Computed values

CHCHCHC(C)C on the mixed nickel/silicon-terminated NiSi (111) surface
functional: rev-vdW-DF2
shortest interfacial C–Si bond, adsorbate C to surface Si: 1.83 angstrom
shortest interfacial C–Ni bond, adsorbate C to surface Ni: 1.88 angstrom
length of the longest C-C bond within the adsorbed species: 1.50 angstrom
intra-adsorbate C–H bond length: 1.10 angstrom

amorphous Si3N4 with 4.3 NH2 and 4.3 NH per nm², reaction N-H* + Hf(MeCp)2Me(OMe) → N-Hf(MeCp)2Me* + MeOH (Hf(MeCp)2Me(OMe) = methoxo(methyl)bis(methylcyclopentadienyl)hafnium), 1.16 nm² cell
functional: r2SCAN+rVV10
remark: its edge-sharing tetrahedra may be unusually reactive; one patch of a glass that a learned potential made; the slab has a lower form
final-state (FS) bond length of the new Hf–N bond: 2.09 angstrom

m-HfO2(001) on a-SiO2, Hf atom (bonded to 6 O at 1.95 to 2.23 Å and 1 H at 2.43 Å; bonded to the added H; 1.1 Å into the monoclinic HfO2 from the interface) at interstitial H (charge -1; 0.8 Å into the amorphous SiO2 from the interface) in a stack
functional: HSE06 ΔSCF
remark: atoms' shifts narrowly missed their lab check; one small model of the interface; the frozen core made Hf's shifts 21% too large in test molecules
Hf 4f binding energy shift with respect to the average peak position within the monoclinic HfO2 without the defect: -0.71 eV

amorphous oxide of In and Zn in the atomic ratio 1:1, O atom (bonded to 3 In and 1 Zn; 2.04 Å from the defect) at interstitial H (charge -1; as a hydroxyl; nearest metals In at 2.6 Å, In at 2.6 Å, Zn at 2.7 Å, In at 2.7 Å and Zn at 2.7 Å)
functional: DFT (r2SCAN)
remark: not checked against measurements; a learned potential made the glass; the structure isn't a minimum in HSE06; it may ionize in a larger cell; metals trap two of the electrons, and in HSE06 such forms are almost never as stable as charge +1; includes a lasting rearrangement of the glass; without the cell's charged background, about 0.2 eV higher per unit of positive charge; with the core hole its sign may differ
initial-state O 1s core-level binding energy shift relative to the O average in the defect-free film: 0.23 eV
initial-state O 1s core-level shift (CLS) from the same atom's binding energy in the pristine structure: -0.21 eV

hydroxylated m-HfO2(-111) with terminal and bridging OH coverages of 2.3 and 2.3 nm⁻², Hf atom (in C3H8HfN; bonded to N, and to 3 O of the surface) of the adsorbed product of the step O-H* + (O)2Hf(NEtMe)2* → (O)3Hf(NEtMe)* + HNEtMe (earlier: Hf(NEtMe)4 binds at O-H and loses NEtMe as HNEtMe, then the grafted group loses NEtMe as HNEtMe to another O-H), coverage 0.76 per nm²
functional: PBEsol ΔSCF on r2SCAN+rVV10 geometries
remark: its lab check passed, but had no case like this; the product may have lower forms; less sure for a transition metal in a compound
XPS chemical shift of Hf 4f7/2 from the substrate component: -0.42 eV

zincblende GaAs, N_{i}, charge 0, spin 1/2, about C2v symmetry, nucleus: Ga with 4 As at 2.41 to 2.44 Å, 2.41 Å from the atom with the most spin, mean of 2 alike
functional: DD-PBE0 on HSE06 geometries
remark: the isotropic part lacks core polarization
isotropic hf interaction constant a of ⁶⁹Ga: -39.1 MHz
Ga-69 dipolar hyperfine constant A_dip (A∥ = A_iso + 2A_dip): -2.00 MHz

polar Pca2₁ ZrO2 with cation-site Gd and anion-site F fractions of 3.12% and 1.56% respectively, stress-free, one quasi-random Zr31GdO63F cell
functional: DFT (LDA)
remark: not checked against measurements
arithmetic mean of the Voigt and Reuss bulk moduli: 222 GPa
Hill shear modulus, G_H: 107 GPa

amorphous InGaZnO4, In atom (bonded to 5 O; to 4 O without the defect; 2.91 Å from the defect) at an O vacancy holding two H (charge 0; as two H on metals; the missing O was bonded to 2 In and 1 Ga; nearest metals In at 2.0 Å, Ga at 2.0 Å, In at 2.9 Å, Ga at 3.6 Å and Ga at 3.9 Å)
functional: DFT (r2SCAN)
remark: not checked against measurements; a learned potential made the glass; includes a lasting rearrangement of the glass; with the core hole its sign may differ
initial-state In 1s core-level binding energy shift relative to the In average in the defect-free film: 0.18 eV
initial-state In 1s core-level shift (CLS) from the same atom's binding energy in the pristine structure: 0.32 eV

CH3CHCHC_ads → CH2CHCHC_ads + H_ads on silicon-terminated tetragonal WSi2(112)
functional: harmonic transition-state theory on r2SCAN+rVV10//rev-vdW-DF2
remark: the same calculation in rev-vdW-DF2 missed its lab check on barriers; the surface itself rearranges
log10 of the reverse rate constant in s⁻¹ at 300 °C, per site at unit coverages: 0.1

gas-phase reaction Ta(NMe2)5 + H2 → TaH(NMe2)4 + HNMe2
functional: transition-state theory on ωB97M-V//PBE0-D3(BJ)
remark: not checked against measurements
log10 of the reaction frequency per molecule (s⁻¹) in 100 Pa of co-reactant at 200 °C: -6.7
log10 of the reaction frequency per molecule (s⁻¹) in 100 Pa of co-reactant at 300 °C: -4.9
log10 of the reaction frequency per molecule (s⁻¹) in 100 Pa of co-reactant at 400 °C: -3.6

amorphous In-Ga-Zn oxide (In:Ga:Zn = 2:1:2), O atom (bonded to 2 Ga and 2 Zn; to 1 Ga and 2 Zn without the defect; 3.93 Å from the defect) at interstitial H (charge +1; as a hydroxyl; nearest metals Ga at 2.3 Å, Ga at 2.3 Å, Zn at 2.7 Å, In at 2.8 Å and Zn at 3.0 Å)
functional: LAK on r2SCAN geometries
remark: such values missed their lab check; a learned potential made the glass
C_Q (e²qQ/h) of ¹⁷O: 3.43 MHz

oxygen vacancy with incorporated nitrogen near the interface between amorphous Al2O3 and the amorphous InGaZnO4 beneath it, 0.4 Å into the amorphous Al2O3 from interface 2
functional: HISS
remark: one site in one model; not checked against measurements
E_b(N) at constant q = 0 (vs. free N atom, E_b > 0 means bound): 4.59 eV

reactant complex of the gas-phase reaction CoCp(CO)2 + Si(OH)4 → Co(OSi(OH)3)(CO)2 + CpH, singlet; second reactant: a molecular model of a silanol, in a model with no Si-H; surface modeled: silica
functional: ωB97X-D3(BJ)
molar entropy at 298 K and 1 bar referenced to the isolated reactants: -171.6 J/(mol K)
Hirshfeld fragment charge (first reactant): 0.06 e

decomposition of surface-bound CHC to surface-bound C2 and H on Mo(110) with 14.3 coadsorbed O atoms per nm², 1.12 nm² cell
functional: harmonic transition-state theory on optB88-vdW//rev-vdW-DF2
remark: the same calculation in rev-vdW-DF2 missed its lab check on clean surfaces' barriers; the surface itself rearranges; the layer rearranges into a higher form than its reference, and a lower one may exist; the search may have missed a lower arrangement of the layer; no saddle, and the path may rise further
log10(k_f/s⁻¹) at 200 °C: -8.7
log10(k_f/s⁻¹) at 300 °C: -5.0
log10(k_f/s⁻¹) at 400 °C: -2.3

bulk LaF3 (P-3c1), etch reaction LaF3(s) + H2(g) → LaHF2(g) + HF(g)
functional: ωB97M-V//r2SCAN+rVV10
remark: only r2SCAN+rVV10 has a lab check's verdict
energy of the overall reaction per atom removed: 7.13 eV

Ag2ScAl intermetallic (Fm-3m, No. 225)
functional: r2SCAN + spin-orbit coupling
remark: not checked against measurements
total Fermi surface area, summed over both spins: 21.6 Å⁻²
v_F (Fermi-surface average): 6.75 ×10⁵ m/s
DOS at E_F: 0.389 states/(eV atom)